Calculated properties

With r2SCAN, we obtain for Ta2FePdSn2 (space group I-42d, No. 122) a formation energy of -0.15 eV per atom.
Calculations on LiMoF6 (space group C2/m, No. 12) with r²SCAN+U yield a hole mass (at 3° from a) of 12 m_e and a hole mass (along b) of 35 m_e.
Calculations on Y3IrIn (space group Fmmm, No. 69) with r2SCAN yield a net spin moment (with spin-orbit coupling) of 0.18 μB per formula unit.
With r²SCAN+rVV10, we obtain for Sr2C2I (space group P-1, No. 2) a nearest neighbours (C–C) of 1.28 Å, a nearest neighbours (Sr–C) of 2.57 Å and a nearest neighbours (Sr–I) of 3.39 Å.
Calculations on murchisite (Cr5S6) (space group P-31c) with r2SCAN yield a colour CIELAB (L*) of 61, a colour CIELAB (a*) of 1, a colour CIELAB (b*) of 2 and a colour CIELAB (C*) of 2.
Calculations on LiMo2O5(AsO4) (space group Pmmn, No. 59) with r2SCAN yield a gap slope with pressure of 11.9 meV/GPa, a theoretical gap slope with log volume of -0.67 eV, a theoretical least direct gap slope with log volume of -0.20 eV and a hydrostatic bulk modulus of 55.8 GPa.
Calculations on Th4Cm3O14 (space group C2/m) with HSE06 yield a theoretical least direct gap of 1.43 eV and a theoretical band gap with spin-orbit coupling of 1.41 eV.
Calculations on Sc2HfVO6 (space group R3, No. 146) with r²SCAN+U yield a field gradient Vzz (Hf) of 9.86 ×10²¹ V/m², a field gradient's asymmetry (Hf) of 0.00, a quadrupole coupling size (Hf) of 804 MHz, a highest NQR line (Hf) of 172 MHz, a field gradient Vzz (V) of 0.39 ×10²¹ V/m² and a field gradient's asymmetry (V) of 0.06.